First-principles data

Calculations on an In atom (bonded to 5 O at 2.09 to 2.28 Å) in amorphous In2O3 (defect-free, quenched sample 1) with LAK on r2SCAN geometries (remark: such values missed their lab check, which had only other elements; a learned potential made the glass) yield a quadrupole coupling C_Q of ¹¹⁵In of 264 MHz.
Calculations on the reaction cyclo[CH2CH2CHCHCH]* → CpH* + H* on Si-terminated MnP-type RhSi(011) (axes b < a < c) with RPBE//rev-vdW-DF2 yield an activation barrier from the adsorbed reactant of 0.92 eV.
With one-shot HSE06 on r2SCAN+rVV10 orbitals and geometries, we obtain for a t-ZrO2 (001) slab in vacuum (P42/nmc, 6 cation layers) (indexed using lattice constants 3.6 × 3.6 × 5.2 Å, O-to-N exchange, 1 × (3 O out, 2 N in) per face per lateral cell of 26 Å²) (remark: not checked against measurements; it may have no barrier to the lower form; only metastable; the k-mesh can miss a band edge) an electron affinity (from the bulk band edge, mean of both faces) of 1.06 eV.
Calculations on CH3CH2OH* + Cl* → CH3CH2O* + HCl* on W(110) with rev-vdW-DF2 (remark: not checked against measurements) yield a reaction energy (each species adsorbed separately) of 0.85 eV.
With optB88-vdW//rev-vdW-DF2, we obtain for the surface dissociation step COH* + * → CO* + H* on Co/Si-terminated CoSi(100) (remark: the same calculation in rev-vdW-DF2 missed its lab check; the saddle has no imaginary mode on a rigid slab; the saddle is mainly another motion than the bond's breaking) an activation barrier from the adsorbed reactant of 0.25 eV.
With harmonic transition-state theory on r2SCAN+rVV10//rev-vdW-DF2, we obtain for the reaction CH3NCH2* → CH3NCH* + H* on Si-terminated HfSi(210) (axes b < c < a) (remark: the same calculation in rev-vdW-DF2 missed its lab check on barriers) a log10 of the forward rate constant in s⁻¹ (200 °C) of 8.2, a log10 of the forward rate constant in s⁻¹ (300 °C) of 9.1, a log10 of the forward rate constant in s⁻¹ (400 °C) of 9.7, a log10 of the backward rate constant in s⁻¹ (300 °C, per site at unit coverages) of 8.7 and a log10 of the reaction probability per collision from the gas (300 °C) of 0.0.
With r2SCAN, we obtain for an O atom (bonded to 1 In and 3 Zn; 2.88 Å from the defect) at an O vacancy holding one H (charge +1; as H on metal; the missing O was bonded to 1 Ga and 3 Zn; nearest metals Ga at 1.8 Å, Zn at 1.9 Å, Zn at 2.9 Å, Zn at 3.1 Å and Ga at 3.3 Å) in amorphous InGaZnO4 generated with a cooling rate of 3 K/ps (remark: such values missed their lab check; a learned potential made the glass; includes a lasting rearrangement of the glass) a quadrupole coupling C_Q of ¹⁷O of -0.87 MHz and a field-gradient asymmetry η of 0.85.
With rev-vdW-DF2//r2SCAN+rVV10, we obtain for the etch step Cl2(g) → Cl (on 1 O) + Cl (on 3 Y) (Cl2 breaking its Cl-Cl bond) on adsorbate-free bixbyite Y2O3(111) (computational cell spanning 1.94 nm² in the surface plane) (remark: not checked against measurements) a reaction energy (from the separated reactants to the product) of -2.13 eV.
Calculations on BaPd4B in Pnma (geometry optimized at the r²SCAN level, axis convention b < a < c) with r2SCAN+SOC + Boltzmann transport with a constant mean free path (remark: not checked against measurements) yield a transverse orbital magnetoresistance Δρ/ρ (averaged over three axes, with field times mean free path at 100 T nm) of 6.1 %, a transverse orbital magnetoresistance Δρ/ρ (averaged over three axes, with field times mean free path at 1000 T nm) of 130 %, a longitudinal orbital magnetoresistance Δρ/ρ (averaged over three axes, with field times mean free path at 100 T nm) of 2.2 % and a longitudinal orbital magnetoresistance Δρ/ρ (averaged over three axes, with field times mean free path at 1000 T nm) of 25 %.
Calculations on a free-standing (111) film of 3 cation layers cut from cubic P-43m HfO2 (bare, held to its symmetry) with r2SCAN+rVV10 (remark: not checked against measurements; keeps its phase only while its symmetry is held; the k-mesh can miss a band edge) yield an electron affinity (from the bulk band edge, face with the higher vacuum level) of 2.83 eV and an electron affinity (from the bulk band edge, face with the lower vacuum level) of 2.80 eV.
Calculations on the gas-phase dissociative ionization e⁻ + GeCl3(dmae) → GeCl2(dmae) + Cl⁺ + 2 e⁻ (dmae: 2-dimethylaminoethoxo) with PBE0-D3(BJ)//ωB97X-D3(BJ) (remark: not checked against measurements) yield a thermochemical threshold energy at 0 K of 16.46 eV.
Calculations on Be_Cu at the (111) intrinsic stacking fault in Cu in Fm-3m with RPBE on r2SCAN geometries (remark: not checked against measurements) yield a segregation energy (on the site nearest the fault plane, negative if bound) of -0.024 eV.
Calculations on Cr migration by the interstitial mechanism in 4H-SiC in P63mc (path: the lowest for long-range travel within one plane, charge 0) with r2SCAN (remark: a change of spin could lower the barrier; not checked against measurements) yield a migration barrier of 3.16 eV and a migration volume (positive if pressure raises the barrier) of 9.8 Å³.
With ωB97M-V//r2SCAN+rVV10, we obtain for the reaction N-H* + HfCp(NMe2)3 → N-Hf(C5H5)(NMe2)2* + HNMe2 (HfCp(NMe2)3 = (cyclopentadienyl)tris(dimethylamido)hafnium) at a full inhibitor layer of butylamine (bound by BuNH2 → C4H11N*; 1.7 per nm²) on a-Si3N4 with 4.3 NH2/nm² and 4.3 NH/nm² (cell footprint 1.16 nm²) (remark: not checked against measurements; a spectator ligand has slipped on or left its metal; its edge-sharing tetrahedra may be unusually reactive; one patch of a glass that a learned potential made; the slab has a lower form) a reaction energy (from the separated reactants to the adsorbed products) of -0.71 eV.
With transition-state theory on r2SCAN+rVV10, we obtain for the reaction SiHCl3(g) → SiHCl2* + Cl* (dissociative adsorption) at the two atoms of one dimer (bare Si and bare Si) on otherwise H-covered Si(001)-2×1, with one Sb atom in the nearest like top site that isn't bonded to the site (no H on Sb, 2.36 nm² cell) (remark: this method missed its lab check on barriers) a log10 of the rate of crossing the barrier in s⁻¹ (from the gas at 1 Torr, per free site, 400 °C) of 2.1, a log10 of the rate of crossing the barrier in s⁻¹ (from the gas at 1 Torr, per free site, 600 °C) of 2.0, a log10 of the rate of crossing the barrier in s⁻¹ (from the gas at 1 Torr, per free site, 800 °C) of 1.9, a log10 of the rate of crossing the barrier in s⁻¹ (from the gas at 1 Torr, per free site, 1000 °C) of 1.9, a log10 of the rate constant of crossing the barrier in s⁻¹ (from the adsorbed state, 400 °C) of 10.5 and a log10 of the rate constant of crossing the barrier in s⁻¹ (from the adsorbed state, 600 °C) of 10.8.
With HSE06 on r2SCAN geometries, we obtain for an H atom (of a hydroxyl; nearest O at 0.969 and 2.17 Å; its O has Ga at 1.89 Å (which has 4 O), Zn at 2.00 Å (4 O)) at interstitial H (charge +1; as a hydroxyl; nearest metals Ga at 2.4 Å, Zn at 2.4 Å, Ga at 2.6 Å, In at 2.9 Å and Ga at 3.1 Å) in amorphous In-Ga-Zn-O (In:Ga:Zn = 1:3:6) (remark: such values missed their lab check, which had only other elements; a learned potential made the glass) a quadrupole coupling C_Q of ²H of 0.285 MHz and a field-gradient asymmetry η of 0.06.
Calculations on a neutral Br atom interacting with a neutral Xe atom in vacuum (lowest electronic state found, relative to the separated-atom limit) with scalar-relativistic ωB97M-V (remark: not checked against measurements) yield an interaction energy (2.2 Å apart) of 3.315 eV, an interaction energy (2.4 Å apart) of 1.478 eV, an interaction energy (2.6 Å apart) of 0.590 eV, an interaction energy (2.8 Å apart) of 0.185 eV and an interaction energy (3 Å apart) of 0.014 eV.
With r2SCAN, we obtain for a-Al2O3/a-InGaZnO4 interface with a nearby oxygen vacancy (0.4 Å into the amorphous Al2O3 from interface 2, total charge +2, reaction: H in the O vacancy + H on a nearby anion → the vacancy + H2) (remark: one path at one site in one model; not checked against measurements) a forward barrier of 1.55 eV, a reverse barrier of 0.08 eV and a reaction energy (final less initial state) of 1.47 eV.
Calculations on a neutral Cl atom interacting with a neutral Sc atom in vacuum (μ < 0 if Sc is δ−, lowest-energy electronic solution found) with scalar-relativistic r2SCAN yield a dipole moment (0.45 Å apart) of 6.50 D, a dipole moment (0.5 Å apart) of 0.65 D, a dipole moment (0.6 Å apart) of 1.98 D, a dipole moment (0.7 Å apart) of 1.37 D, a dipole moment (0.8 Å apart) of 1.17 D and a dipole moment (0.9 Å apart) of 1.24 D.
With rev-vdW-DF2, we obtain for NH2* + O* → NH* + OH* on Ir(211) (remark: this method missed its lab check; the barrier may be too low, as DFT didn't follow the whole path; a much lower path may exist) an activation barrier from the separately adsorbed reactants of 1.80 eV.
Calculations on Al-Ca divacancy in Al2Ca in Fd-3m with RPBE (remark: not checked against measurements) yield a binding energy (positive if they attract) (Al vacancy and Ca vacancy) of 0.21 eV.
With LAK, we obtain for interstitial hydrogen in a stack of amorphous HfO2 sandwiched between Pt(111) electrodes (z = 8.9 Å from the electrode's outer plane, interface 1, within a-HfO2, 9.9×10¹³ cm⁻²) (remark: one site in one model; includes a wider rearrangement of the stack; run without spin; only one void was searched; not checked against measurements) a formation energy at the electrode's Fermi level (against H2 molecules) of -0.61 eV.
Calculations on a freestanding 1.71-nm-thick (0001)-oriented thin film of Ru in P63/mmc (slab of 8 atomic layers, ordered N adlayer (7.9 atoms/nm²) on the top surface) with RPBE on rescaled r2SCAN geometries (remark: this method missed its lab check on elements' work functions) yield a work function (mean of the top and bottom faces) of 5.25 eV.
With HSE06 on r2SCAN+rVV10 geometries, we obtain for scandium- and molybdenum-doped TiO2 anatase (2 Sc and 1 Mo in place of titanium in 16 formula units) (lowest in energy of the arrangements tried, relaxed to σij = 0, P-4m2 space group) (remark: not checked against measurements) a computed band gap of 3.63 eV.